First-principles data

Compound & Symmetry & Theory & Density of electronic states at ε$_F$ [per eV per atom] \\
\hline
Sr2Mn3Sb2O2 & I4/mmm & DFT (r2SCAN) & 0.23 \\